DFT results

PBEsol gives Sn2Sb2Te3Se2 (Cm) (remark: doubtful: the cell and its end members may not have kept one structure) a ΔE_mix vs. Cm Sn2Sb2Se5 and Cm Sn2Sb2Te5 of 19.60 meV atom⁻¹.